DFT results

PdCo2RhO6 (R3), R3 order with 25% unlike pairs by PBEsol → volume 9.5 Å³/atom
Nb1 S4 W1 (P2/m) by r²SCAN+D3(BJ) → volume 18.8 Å³/atom